Computed values

Calculations on magnesium stannide (111) covered by gallium antimonide (110) with r2SCAN+rVV10 yield a work of separation of 0.550 J/m², a minimum atom–atom distance between film and substrate of 2.74 Å and an interface dipole Δ of 1.18 eV.

Calculations on R-3m KLaO2(0001) on R-3m RbYS2(10-14) with r2SCAN+rVV10 yield a work of separation of 0.285 J/m², a minimum atom–atom distance between film and substrate of 2.77 Å and an interface dipole Δ of -1.21 eV.

Calculations on Ni$_4$Zn$_3$Al$_6$Si (P6$_3$/mmc) with r2SCAN meta-GGA (remark: the crystal is unstable) yield an energy liberated by reaction with solid Al of 0.23 eV per Al atom.

Calculations on platinum monogermanide (001) covered by tungsten carbide (10$\bar{1}$0), coincidence cell 2 with r2SCAN+rVV10 yield a work of separation of 2.69 J/m², a minimum atom–atom distance between film and substrate of 1.92 Å and a work function difference (film minus the substrate) of 0.777 eV.

With r2SCAN+rVV10, we obtain for F-43m ZnTe(100) on I-42m Cu2CdSiTe4(001) a work of separation of 0.905 J/m², a minimum atom–atom distance between film and substrate of 2.55 Å and an interface dipole Δ of 0.676 eV.

Calculations on Fm-3m Ir(100) on Pm-3m PdCu3(100), fit 2 with r2SCAN+rVV10 yield a work of separation of 5.25 J/m², a minimum atom–atom distance between film and substrate of 2.64 Å and a work function difference (film minus the substrate) of 1.19 eV.

Calculations on the interface of β-Ga1.75Al0.25O3 with β-AlGa0.5In0.5O3 (substrate: β-AlGa0.5In0.5O3(001)) with a dielectric-dependent hybrid with spin–orbit coupling yield a ΔE$_c$ (second layer relative to the first layer) of 0.0330 eV, a calculated bandgap of the first layer of 5.05 eV and a calculated bandgap of the second layer of 5.13 eV.

With r2SCAN+rVV10, we obtain for δ-NbN (100) covered by vanadium (100) a work of separation of 5.36 J/m², a minimum atom–atom distance between film and substrate of 1.97 Å and a work function difference (film minus the substrate) of 0.490 eV.

Calculations on diplatinum silicide (112) deposited on barium stannate (100) with r2SCAN+rVV10 with HSE06 band edges (remark: this method failed a lab check: a barrier's change between two metals on one substrate) yield a φ$_{Bn}$ of 0.222 eV and a φ$_{Bp}$ of 2.36 eV.

Calculations on Fm-3m Pd(100) on Pm-3m Cu3Au(100), fit 2 with r2SCAN+rVV10 yield a work of separation of 3.90 J/m², a minimum atom–atom distance between film and substrate of 2.42 Å and a work function difference (film minus the substrate) of 0.577 eV.

With r2SCAN+rVV10 with HSE06 band edges, we obtain for Zr$_2$InN (0001) deposited on tetragonal germanium dioxide (100) (remark: this method failed a lab check: a barrier's change between two metals on one substrate) a φ$_{Bn}$ of -0.127 eV and a φ$_{Bp}$ of 3.88 eV.

With r2SCAN+rVV10 with HSE06 band edges, we obtain for ruthenium diboride (110) deposited on barium orthostannate (001) (remark: this method failed a lab check: a barrier's change between two metals on one substrate) a φ$_{Bn}$ of 1.47 eV and a φ$_{Bp}$ of 2.95 eV.